Formula  Space group  Method  Mixing energy relative to Cu₂HgSnSe₂Te₂ and Cu₂HgSnS₂Te₂ in the C2 structure [meV/atom]
SnHgCu₂SeSTe₂  P1  HSE06  0.433